First-principles data

When a Te dopant on a Se site in monoclinic Mg₆S₅Se (C2/m) (1 in 6) is calculated with evGW@r²SCAN, the calculated largest spacing between adjacent energy levels near the Fermi level is 4.079 eV and the calculated energy separation between the highest filled and lowest empty states is 4.079 eV.
When trigonal Cs₂PuCl₆ (P-3m1) is calculated with HSE06, the calculated largest spacing between adjacent energy levels near the Fermi level is 2.952 eV, the calculated energy separation between the highest filled and lowest empty states is 2.952 eV and the maximum site-projected spin moment is 3.982 Bohr magnetons.
When a Cr dopant on a Sn site in tetragonal Cd₂SnSe₄ (I-4) (1 in 5) is calculated with DD-RSH-CAM, the calculated largest spacing between adjacent energy levels near the Fermi level is 1.707 eV, the calculated energy separation between the highest filled and lowest empty states is 1.707 eV, the total spin magnetic moment of the cell is 2 Bohr magnetons and the maximum site-projected spin moment is 3.132 Bohr magnetons.
When a Cl dopant on a S site (site 2 of 3) in monoclinic ordered SiS₁.₅Se₀.₅ (Cm) (1 in 24) is calculated with evGW0@r²SCAN, the calculated largest spacing between adjacent energy levels near the Fermi level is 2.783 eV and the calculated energy separation between the highest filled and lowest empty states is 1.780 eV.